Computed values

* tetragonal HfZrSi2O8 [I-4m2]: DFT (PBE) density 5.666 g/cm³, mean distance to the nearest neighbour 1.723 Å, lattice constant a 6.649 Å, lattice constant c 6.018 Å, mean distance from the Zr site to its 8 nearest neighbours 2.215 Å
* monoclinic ZrTi3Si4 [Pm], at 8 gigapascals: DFT (r2SCAN) theoretical band gap 0.0 eV
* cubic CoZrF6 [Fm-3m]: DFT (PBE) (remark: not the ground state) density 3.269 g/cm³, mean distance to the nearest neighbour 2.028 Å, lattice constant a 8.127 Å, mean distance from the Co site to its 6 nearest neighbours 2.037 Å [experiment: a = 8.021 Å (ordered ReO3 type, cubic, 298 K)]
* trigonal Cd7ZnSe8 [P3m1], sheared by +2.4% between the [11-20] and [0001] axes: DFT (r2SCAN) mean distance to the nearest neighbour 2.616 Å, shortest distance from Zn to its first shell of neighbours 2.457 Å, longest distance from Zn to its first shell of neighbours 2.577 Å
* Co3NiSi8 [C2/m]: DFT (r2SCAN) density of states within about 0.4 eV of the Fermi level 0.262 states/eV per atom
* Hf3Si3N8 [P-6]: DFT (PBE) theoretical band gap 2.3 eV
* tetragonal BaCaSn2O6 [P4/mmm]: DFT (r2SCAN) theoretical band gap 2.5 eV
* orthorhombic TaCoCu [Imma]: PET-OMat-S (machine-learned potential) (remark: without LO-TO splitting) highest zone-center phonon 375 cm-1
* trigonal SiGe3 [P3m1]: PBEsol0 theoretical smallest direct gap 1.636 eV
* hexagonal LaSb2As3 [P-6m2], (10-10)-plane biaxial strain: +1.5%: DFT (PBE) energy relative to the unstrained cell 3.680 meV/atom, mean in-plane stress, positive in tension 1.493 GPa
* tetragonal MnFeCo [I4mm], [100] axis strained uniaxially by -2%: DFT (PBEsol) (remark: doubtful) lattice constant c 8.593 Å
* monoclinic Cd5S2Se3 [C2/m], sheared by +6.75% between the [100] and [010] axes: DFT (r2SCAN) (remark: doubtful) density of states within about 0.2 eV of the Fermi level 0.030 states/eV per atom